Simulation summary

BaSrCu4O4 (I-4m2) by LDA => energy of mixing ΔE$_{mix}$ (reference states: BaCu$_2$O$_2$ and SrCu$_2$O$_2$, both in space group I41/amd) 9.223 meV/atom